{"compound": "wurtzite aluminum nitride", "system": "gold replacing aluminum, charge -1, spin 1/2, about C3v symmetry, nucleus: N with 3 Al at 1.81 to 1.84 Å and 1 Au at 2.20 Å, 2.2 Å from the atom with the most spin, mean of 3 alike", "method": "hybrid DFT (HSE06)", "p-orbital spin population in the atom's PAW sphere [electrons]": 0.040}
{"compound": "HfZrO4", "space_group": "Pc", "system": "Cr on Hf's site, polar orthorhombic phase, Hf and Zr in alternate (001) planes, charge 0, spin 1, about C1 symmetry, nucleus: O with 1 Cr at 1.97 Å, 2 Zr at 2.15 to 2.28 Å and 1 Hf at 2.40 Å, 1.97 Å from the atom with the most spin", "method": "hybrid DFT (HSE06)", "p-orbital spin population in the atom's PAW sphere [electrons]": -0.037}